Calculated properties

crystal, symmetry, system, method, remark, result
fcc Ag, -, dilute solid solution of tin, DFT (r2SCAN), it replaces Ag, enthalpy of dissolution of the solute from its elemental form 0.08 eV; solution energy at the solubility limit 0.08 eV; solute-induced volume change 5.9 Å³ per solute atom; maximum binding energy between the solute and a neighbouring vacancy 0.15 eV
GdxBi1−xVO4 (x = 0.75), I4_1/amd, random mixed crystal, DFT (r2SCAN), -, mixing energy per atom (ΔE_mix) 0.9 meV per atom; regular-solution interaction parameter 0.030 eV per shared site; net spin magnetic moment per atom 0.00 μB/atom; density 5.68 g/cc; V/V_Vegard − 1 0.0 %
Zr5Ti7O24, Pc, interstitial O, r2SCAN with HSE06 band edges, -, charge-state transition level (+4/+3) referenced to the VBM 0.56 eV; charge-state transition level (+4/+3) under the CBM 4.28 eV; charge-state transition level (+3/+2) referenced to the VBM 0.63 eV; charge-state transition level (+3/+2) under the CBM 4.21 eV; charge-state transition level (+2/+1) referenced to the VBM 1.08 eV; charge-state transition level (+2/+1) under the CBM 3.76 eV
MgSn2F6(011) slab, P2_1/c, "terminated by Sn over F, from the bulk band edges", DFT (r2SCAN), -, E_vac − E_VBM 7.15 eV